{"formula": "HgZnS2", "sg": "P3m1", "case": "-3.6% biaxial strain in the (0001) plane, other dimensions held", "xc": "DFT (LDA)", "lowest optical-branch frequency at the BZ center (negative for an imaginary mode) [cm-1]": 17.71}
{"formula": "NbSiC2", "sg": "P3m1", "xc": "PET-MAD-S 1.6 (machine-learned potential)", "lowest optical-branch frequency at the BZ center (negative for an imaginary mode) [cm-1]": 107.7}
{"formula": "Ga2AlAsSb2", "sg": "P3m1", "xc": "PET-OMat-S (machine-learned potential)", "lowest optical-branch frequency at the BZ center (negative for an imaginary mode) [cm-1]": 40.63}
{"formula": "ZrTa4C5", "sg": "C2/m", "xc": "PET-OMat-S (machine-learned potential)", "lowest optical-branch frequency at the BZ center (negative for an imaginary mode) [cm-1]": 96.29}